formula; symmetry; method; V/N [A^3/atom]
Ca₃Ag₄I₁₀; P1̄; DFT (r2SCAN); 38.8